crystal  case  functional  remark  result
Σ3 (11-1)/(-1-15)[1-10] asymmetric tilt grain boundary in fcc Au  -  r2SCAN meta-GGA  not checked against measurements; a lower structure may exist  work of separation to the crystal's plain, relaxed faces 1.68 J/m²
aqueous cleavage of the Si-C bond of Si(OH)3-CH2SiH3 (a cluster model of SiC or SiCO) by HF with H3O⁺  3 further explicit waters, etchant at 1 mol/L, its parts already together, dissociative path  ωB97M-V/C-PCM//B3LYP-D4  this method missed its lab check  Gibbs energy of the reactant complex relative to the separated reactants (25 °C) 27.7 kJ/mol; Gibbs energy of the first transition state relative to the separated reactants (H transfer, 25 °C) 151.6 kJ/mol; Gibbs energy of the first intermediate relative to the separated reactants (with the bond whole, 25 °C) 130.3 kJ/mol; Gibbs energy of the second intermediate relative to the separated reactants (with the bond broken and nothing in its place, 25 °C) 107.1 kJ/mol; Gibbs energy of the product complex relative to the separated reactants (25 °C) -80.7 kJ/mol